1. monoclinic ZrO2 (space group P21/c), Y on Zr's site next to interstitial H, charge +1, spin 1/2, about C1 symmetry, nucleus: Zr with 7 O at 2.06 to 2.31 Å, 2.13 Å from the atom with the most spin: DD-PBE0 on HSE06 geometries (remark: a lower, rearranged state exists; the isotropic part lacks core polarization) ⁹¹Zr anisotropic hyperfine coupling constant b (A∥ = a + 2b) 0.34 MHz
2. ordered Hf$_{0.5}$Zr$_{0.5}$O$_2$ (space group Pc), $\mathrm{Sc_{Hf}}$–$\mathrm{H_{i}}$, polar orthorhombic phase, Hf and Zr in alternate (001) planes, charge +1, spin 1/2, about C1 symmetry, nucleus: Zr with 7 O at 2.02 to 2.28 Å, 2.28 Å from the atom with the most spin: HSE06 hybrid DFT (remark: the isotropic part lacks core polarization) ⁹¹Zr anisotropic hyperfine coupling constant b (A∥ = a + 2b) 0.29 MHz